Q: What does r2SCAN ΔSCF on r2SCAN+rVV10 geometries give for a Cl atom (bonded to In, and to Hf of the surface) of intact adsorbed InCl3 on amorphous HfO2 surface with OH at an areal density of 6.7 nm⁻² (adsorbate coverage of 0.84 per nm²) (remark: not checked against measurements; one small patch, and a learned potential made the glass)?
A: The Cl 2p3/2 binding energy minus that of Cl bonded to In in gaseous InCl3 is -2.65 eV, the ΔBE_initial(Cl 2p3/2) vs. Cl bonded to In in InCl3(g) is -1.47 eV and the screening contribution to the Cl 2p3/2 binding energy shift with respect to Cl bound to In in gaseous InCl3 is -1.18 eV.

Q: What does RPBE ΔSCF on r2SCAN+rVV10 geometries give for a Cl atom (in Cl3Si; bonded to Si; one of 2 alike) of reacted Si2Cl6 (split into Cl3Si (on Pd), 2 × Cl (on Pd) and ClSi (on Pd)) on bare Pd(111) (coverage 0.95 per nm²) (remark: not checked against measurements; other products may be lower)?
A: The ΔBE(Cl 2p3/2) vs. Cl bonded to Si in Si2Cl6(g) (adsorbate-free surface work function Φ added) is -2.95 eV.

Task: estimate the HSE06 ΔSCF on r2SCAN+rVV10 geometries result for a Cl atom (bonded to Si; one of 2 alike) of intact adsorbed SiCl2 on Si(100)-(2×1) with every dimer capped by one OH and one H, the OH groups aligned on one side of the row (adsorbate coverage of 0.85 per nm²) (remark: not checked against measurements; the surface is metastable, as it has a lower form; at best metastable, as a reacted form is lower).
Answer: Cl 2p3/2 binding energy minus that of Cl bonded to Si in gaseous SiCl2 -2.87 eV

Task: estimate the r2SCAN ΔSCF on r2SCAN+rVV10 geometries result for a Cl atom (in Cl3Hf; bonded to Hf, and to 3 Ta of the surface; one of 2 alike) of the adsorbed product of the step HfCl4 → HfCl3* + Cl* on clean Ta(110) surface (adsorbate coverage of 0.81 per nm²) (remark: not checked against measurements; the product may have lower forms).
Answer: ΔBE(Cl 2p3/2) vs. Cl bonded to Hf in HfCl4(g) (adsorbate-free surface work function Φ added) -0.95 eV, Cl 2p3/2 BE shift, initial-state part (adsorbate-free surface WF added, reference: Cl bonded to Hf in gas-phase HfCl4) 1.92 eV and Cl 2p3/2 BE shift due to final-state effects, referenced to Cl bound to Hf in HfCl4 vapor (WF of the adsorbate-free surface added to the BE) -2.87 eV

Q: What does HSE06 ΔSCF on r2SCAN+rVV10 geometries give for a Cl atom (in BCl2; bonded to B) of reacted BCl3 (split into BCl2 (on O and Zn) and Cl (on Zn)) on adsorbate-free wurtzite-type ZnO(10-10) (adsorbate coverage of 0.75 per nm²) (remark: not checked against measurements; other products may be lower)?
A: The Cl 2p3/2 binding energy minus that of Cl bonded to B in gaseous BCl3 is -1.20 eV.

Task: estimate the PBEsol ΔSCF on r2SCAN+rVV10 geometries result for a Cl atom (bonded to Ga; accepting 2 H bonds from O) of intact adsorbed GaMe2Cl on SiO2(101) (α-cristobalite, single SiOH: 4.9 nm⁻²) (adsorbate coverage of 0.61 per nm²) (remark: not checked against measurements).
Answer: core-level Cl 2p3/2 binding-energy shift (relative to Cl bonded to Ga in gaseous GaMe2Cl) -0.57 eV

Q: What does PBEsol ΔSCF on r2SCAN+rVV10 geometries give for a Cl atom (bonded to 3 Au of the surface) of the adsorbed product of the step SiH2Cl2 → SiH2Cl* + Cl* on clean Au(111) surface (adsorbate coverage of 0.86 per nm²) (remark: not checked against measurements; the real surface's full reconstruction is left out; the product may have lower forms)?
A: The ΔBE(Cl 2p3/2) vs. Cl bonded to Si in SiH2Cl2(g) (adsorbate-free surface work function Φ added) is -3.62 eV.

Q: What does RPBE ΔSCF on r2SCAN+rVV10 geometries give for a Cl atom (in Cl3Ti; bonded to Ti, and to 2 W of the surface) of the adsorbed product of the step TiCl4 → TiCl3* + Cl* on W(110), with half a layer of O in threefold hollows (2×1) (coverage 0.88 per nm²) (remark: not checked against measurements; the product may have lower forms)?
A: The ΔBE(Cl 2p3/2) vs. Cl bonded to Ti in TiCl4(g) (adsorbate-free surface work function Φ added) is -2.15 eV.